Calculated properties

Compound, Space group, Case, Method, Remark, Result
RuAl, "Pm3̄m, no. 221", "vacancy-assisted Au migration, starting from an Au_Al–V_Al pair, whose minimum-energy arrangement puts Au on the Ru sublattice", optB86b-vdW on r2SCAN geometries, "not checked against measurements; a structure wasn't relaxed in its final electronic state; the lowest pair isn't fully relaxed; a lower, disordered structure isn't counted; an upper bound; activation energies built on it missed their lab check", migration barrier (in all three dimensions) 3.33 eV; top of the highest hop in which the guest moves (above the lowest guest-vacancy pair) 1.12 eV
monoclinic HfO2, P21/c, "Ba on Hf's site next to S on O's site, charge +1, spin 1/2, on the O site with 3 Hf at a mean 2.08 Å, about C1 symmetry, nucleus: Ba with 7 O at 2.34 to 3.36 Å and 1 S at 2.84 Å, part of the defect, 2.84 Å from the atom with the most spin", PBEsol on HSE06 geometries, this charge is never the stable one; the isotropic part lacks core polarization, isotropic ¹³⁷Ba hyperfine coupling a 7.53 MHz; axial ¹³⁷Ba hyperfine coupling b (A∥ = a + 2b) 17.2 MHz
V_As near the HfO₂/GaAs(001) interface (Ga-terminated GaAs), -, "interface 1 (HfO₂ on the upper cation-terminated (001) face of GaAs), 1.8 Å into GaAs, bonded to 4 Ga", HSE06, one site in one model; this method missed its lab check, transition level above valence band of GaAs (+3/+1) 0.05 eV; transition level below conduction band of GaAs (+3/+1) 1.20 eV; transition level above valence band of amorphous HfO2 (+3/+1) 2.22 eV; transition level below conduction band of amorphous HfO2 (+3/+1) 3.33 eV; transition level above valence band of GaAs (+1/0) 0.88 eV; transition level below conduction band of GaAs (+1/0) 0.37 eV
I* on Al/Rh-terminated RhAl(110) bearing 4.9 I* per nm², -, lateral cell area: 1.01 nm², RPBE//rev-vdW-DF2, the same calculation in rev-vdW-DF2 missed its lab check on clean surfaces, adsorption energy (negative if bound) -1.41 eV; change in adsorption energy from the clean surface (positive if weaker) 1.13 eV
beta-Ga2O3, C2/m, "S on O's site, charge +1, spin 1/2, on the O site with 3 Ga at a mean 1.91 Å, about C1 symmetry, nucleus: O with 4 Ga at 1.89 to 2.12 Å, 2.92 Å from the atom with the most spin", r2SCAN on HSE06 geometries, this charge is never the stable one, quadrupole coupling eQVzz/h of ¹⁷O -2.04 MHz; net spin on the atom (in its Voronoi cell) 0.029 electrons
saddle point for the gas-phase SiF₄ + SiH₂Cl₂ → SiHCl₂SiF₃ + HF silylation reaction, -, on the singlet surface, ωB97X-D3(BJ), -, H-F distance (forming bond) 1.15 Å; H-F Mayer bond order (forming bond) 0.43
5L MoS₂ stacked AbA CaC AbA BaB AbA, -, "site letters run upward through the stack, cations lowercase and anions uppercase", rev-vdW-DF2, not checked against measurements; this method probably binds layers somewhat too strongly, interlayer binding energy (per interface) 22.71 meV/Å²
α-Ga2O3 (R-3c) with Mo on 6.25% of the Ga sites (2.6×10²¹ cm⁻³), -, "periodic array of neutral dopants, at the undoped r2SCAN lattice, no spin-orbit coupling", r2SCAN, not checked against measurements, mean energy of the majority-spin Mo d level in the conduction band (above the valence band edge) 6.91 eV; bottom of the majority-spin Mo d level in the conduction band (above the valence band edge) 6.58 eV; top of the majority-spin Mo d level in the conduction band (above the valence band edge) 7.28 eV; filling of the majority-spin Mo d level in the conduction band 0.0 %; share on Mo of the majority-spin Mo d level in the conduction band 41 %
a-In-Ga-O (cation ratio In:Ga = 1:5), -, "Ga atom (neighbours O at 1.86, 1.88, 1.90, 1.97 and 2.00 Å; nearest metal Ga at 2.85 Å; 5.46 Å from the defect) at an O vacancy (charge +1; the missing O was bonded to 1 In and 2 Ga; nearest metals In at 2.1 Å, Ga at 2.2 Å, Ga at 2.4 Å, Ga at 2.8 Å and Ga at 2.8 Å)", r2SCAN, not checked against measurements; a learned potential made the glass; this method's Ga and In couplings were 30 to 70% too small in two measured radicals; the isotropic part lacks core polarization; this form is never the stable one in HSE06, isotropic ⁶⁹Ga hyperfine coupling 49.7 MHz; principal ⁶⁹Ga hyperfine value (smallest in size) 47.4 MHz; principal ⁶⁹Ga hyperfine value (middle in size) 47.7 MHz; principal ⁶⁹Ga hyperfine value (largest in size) 54.0 MHz
amorphous In-Ga oxide (In:Ga = 1:2), -, "In atom (neighbours O at 2.02, 2.16, 2.18, 2.20, 2.26 and 2.51 Å; nearest metal Ga at 3.11 Å), defect-free, quenched sample 5", LAK ΔSCF on r2SCAN geometries, not checked against measurements; a learned potential made the glass, core-level In 3d binding-energy shift (relative to its element's mean in the defect-free film) 0.05 eV
Au on Zr's site in amorphous Zr41Si11N48, -, mean over sites, r2SCAN, not checked against measurements; a learned potential made the glass, substitution energy (against bulk Au and bulk Zr) 3.72 eV
unpassivated diamond (100) 2×1 with symmetric dimers, -, "C atom (in C5H7O2; bonded to 2 O and 2 C) of reacted acetylacetone (enol) (split into C5H7O2 (on C) and H (on C)), surface coverage 0.99 nm⁻²", r2SCAN+rVV10, other products may be lower, bond length C-O 1.44 Å; shortest bond length C-C 1.50 Å; longest bond length C-C 1.54 Å; height above the adsorbate-free surface's top heavy atom 2.3 Å
Ni(CO)4 adsorbed on Ni-terminated δ-Ni2Si(100) (axes b < a < c) precovered with 7.6 H per nm², -, 1.05 nm² cell, rev-vdW-DF2, "this method missed its lab check on clean surfaces; the layer rearranges into a higher form than its reference, and a lower one may exist; an adsorbed state may be short-lived; it may split as it lands", adsorption energy (negative if bound) -1.84 eV; change in adsorption energy from the clean surface (positive if weaker) 0.19 eV
indium vacancy near the Al₂O₃/In₀.₅Ga₀.₅As(110) interface, -, "distance 7.0 Å into In₀.₅Ga₀.₅As from interface 2, (110) lower face of In₀.₅Ga₀.₅As meeting Al₂O₃, site coordinated by 4 As", HSE06, one site in one model; shallow levels aren't counted; the defect moves or rebonds away from this site, stable charge with the Fermi level at the VBM of In0.5Ga0.5As 3 e; stable charge with the Fermi level at the CBM of In0.5Ga0.5As -2 e
a-In–Ga–Zn–O with cation ratio In:Ga:Zn = 2:3:1, -, "In atom (bonded to 5 O; 3.17 Å from the defect) at interstitial H (charge +1; as a hydroxyl; nearest metals Ga at 2.5 Å, In at 2.7 Å, In at 2.9 Å, Zn at 3.1 Å and Ga at 3.1 Å)", r2SCAN, "such values missed their lab check, which had only other elements; a learned potential made the glass", quadrupole coupling C_Q of ¹¹⁵In 185 MHz; field-gradient asymmetry η 0.32
NbSi₂, "P6₂22, no. 180", "vacancy-assisted Ag migration, Nb-site species + V_Nb pair, chemical-potential range cut off by elemental precipitation or spontaneous vacancies, stability against other compounds not imposed", r2SCAN, this method missed its lab check; an upper bound; diffusion in real samples may be far faster, activation energy of diffusion with equilibrium vacancies (Nb-rich) 8.52 eV; activation energy of diffusion with equilibrium vacancies (Si-rich) 6.92 eV
GaN(101̄0) with 1 ML of OH on Ga and 1 ML of H on N (1 ML = one per top-layer atom of that element), -, "Si atom (in C3H9Si; bonded to 3 C, and to O of the surface) of reacted SiMe3Cl (split into C3H10OSi (with OH from the slab, with no bond to the surface) and Cl (on Ga)), surface coverage 1.01 nm⁻²", HSE06 ΔSCF on r2SCAN+rVV10 geometries, not checked against measurements; other products may be lower, core-level Si 2p3/2 binding-energy shift (relative to Si bonded to 3 C and Cl in gaseous SiMe3Cl) -1.59 eV
Hf(NH)Br₄(a) → Hf(NH)Br₃(a) + Br(a) on HfN(100)-Hf/N, -, -, harmonic transition-state theory on optB88-vdW//rev-vdW-DF2, the same calculation in rev-vdW-DF2 missed its lab check on barriers, "log10 of the forward rate constant in s⁻¹ (200 °C) 8.5; log10 of the forward rate constant in s⁻¹ (300 °C) 9.2; log10 of the forward rate constant in s⁻¹ (400 °C) 9.6; log10 of the backward rate constant in s⁻¹ (300 °C, per site at unit coverages) 3.1"
shorted capacitor of tetragonal (P42/nmc) Hf0.5Zr0.5O2 (100) between O-ended IrO2(100) electrodes, -, "8 cation planes thick, ordered alloy, clamped to the polar phase's lattice, pseudocubic indices, fourfold axis in the plane along the polar phase's long axis, rutile IrO2 strained to fit the film, abrupt single-domain model", RPBE on r2SCAN+rVV10 geometries, not checked against measurements; an electrode reconstructed, out-of-plane electric field in the film (magnitude) 0.0 MV/cm
Al₂O₃ on In₃GaZn₂O₈ (both amorphous), -, "O atom (bonded to 1 Ti at 1.74 Å, 1 Al at 1.97 Å and 1 In at 2.44 Å; bonded to the added Ti; 0.7 Å into the amorphous In3GaZn2O8 from the interface) at Ti on In's site with added H (charge +2; 1.9 Å into the amorphous In3GaZn2O8 from the interface) in a stack", r2SCAN ΔSCF on HSE06 geometries, atoms' shifts narrowly missed their lab check; one small model of the interface, core-level O 1s binding-energy shift (relative to the same atom without the defect) 0.94 eV
reaction Al(Cp)* → Al* + (Cp)* on Al/Cu-terminated η2-CuAl(001) (axes b < c < a), -, -, rev-vdW-DF2, this method puts whole depositions too far uphill, reaction energy (each species adsorbed separately) -0.49 eV
CH₃NH₂ adsorbed on Al/Cu-terminated θ-CuAl₂(101), -, -, r2SCAN+rVV10//rev-vdW-DF2, the same calculation in rev-vdW-DF2 missed its lab check on binding energies, harmonic free energy of adsorption at 10 Pa (200 °C) 0.00 eV; harmonic free energy of adsorption at 10 Pa (300 °C) 0.24 eV; harmonic free energy of adsorption at 10 Pa (400 °C) 0.48 eV
4H-SiC, "P6₃mc, no. 186", "B replacing C neighboring Cl replacing C, 4H polytype, charge -1, C1 symmetry, atom: the defect's B, with 4 Si as neighbours", r2SCAN, -, "single-atom (Einstein) wavenumber (stiffest axis, with all other atoms held) 879 cm-1; single-atom (Einstein) wavenumber (middle axis, with all other atoms held) 822 cm-1; single-atom (Einstein) wavenumber (softest axis, with all other atoms held) 761 cm-1"
fluorine substituting for oxygen in amorphous gallium zinc oxide with Ga:Zn = 1:2, -, "parent site O, CN = 4: Ga (1.87 Å), Zn (1.99, 2.20, 2.21 Å)", DD-PBE0, a learned potential made the glass; not checked against measurements; one site in one model, "Fermi level, counted upwards from the conduction band minimum, at which the ion takes two electrons and parts into a neutral O vacancy and a distant ion (charge +1) -0.47 eV"
intermediate of the gas-phase ligand exchange YCp3 + AlCl3 → YCp2Cl + AlCpCl2, -, "spin multiplicity 1, containing both the breaking and the forming bonds", PBE0-D3(BJ)//ωB97X-D3(BJ), not checked against measurements, enthalpy at 298 K relative to the separated reactants -134.1 kJ/mol
La atom dissolved interstitially in amorphous Ta₇₅Si₂₅, -, "largest interstitial voids as initial sites, relaxed, arithmetic mean over sites", r2SCAN, a learned potential made the glass, Bader charge of La (at rest) 0.79 e; Bader volume of La (at rest) 19.9 Å³; magnetic moment of La (at rest) 0 μB; distance from La to its nearest atom (at rest) 2.77 Å
"rock salt-type AlN:Li,Si (4.17% Li, 8.33% Si, relative to all cations)", -, "fully relaxed, single Al₄₂Si₄Li₂N₄₈ SQS", r2SCAN+rVV10, -, mean Bader charge of Al 2.54 e; mean Bader charge of Li 0.88 e; mean Bader charge of Si 3.16 e; mean Bader charge of N -2.52 e
inward H diffusion at Ru(101̄0), -, "initial state: most stable subsurface site down to 2.15 Å, final state: most stable site 2.15–4.3 Å deep, moving atom: the most weakly adsorbed of 10 H per cell (14.4 nm⁻²), others remain adsorbed", BEEF-vdW on rescaled rev-vdW-DF2 geometries, not checked against measurements, overall barrier (without zero-point energy) 0.67 eV
cubic Sc2O3, Ia-3, "vacancy of O, net spin 0 μB at charge 0 and 1 μB at charge -1", r2SCAN, one charge would lose its carrier to a band; such values missed their lab check, "relaxation energy (charge 0, from the geometry of charge -1) 0.68 eV; Huang Rhys factor (charge 0, from the geometry of charge -1) 12; effective phonon energy (charge 0, along the 0/-1 configuration coordinate) 45 meV; effective phonon energy (charge -1, along the 0/-1 configuration coordinate) 39 meV; emission width at 0 K (hole capture at charge -1) 0.50 eV"
clean Ir(111) single-crystal surface, -, "ordered monolayer of the carboxylic acid C12H22O2 (R-COOH → RCOO* + ½ H2, R = undec-10-enyl), molecular coverage 4.49 nm⁻², 2 per periodic cell", r2SCAN+rVV10 on rev-vdW-DF2 geometries, not checked against measurements; a thicker slab probably binds a little more strongly, "reaction energy per molecule (from the uncoated surface and the gas, negative if favourable) -1.79 eV"
unsupported (011̄1)-oriented slab of 6 cation layers from the P-3m1 hexagonal polymorph of La₂O₃, -, "2 O added as peroxide to each face per 55 Å² cell, 2×1, Miller indices referred to a 3.9 × 3.9 × 6.1 Å cell", r2SCAN+rVV10, the same calculation in HSE06 missed its lab check; the k-mesh can miss a band edge, "ionisation energy (from the bulk band edge, mean of both faces) 6.20 eV"
α-quartz GeO₂, "P3₁21, no. 152", "vacancy on the O sublattice, total magnetic moment 1 μB for q = +1 and 0 μB for q = 0, metastable configuration at q = +1", r2SCAN, "one charge is never the lowest (negative U); such barriers missed their lab check, and real ones can be far lower", classical capture barrier from the configuration-coordinate curves (electron capture at charge +1) 0.65 eV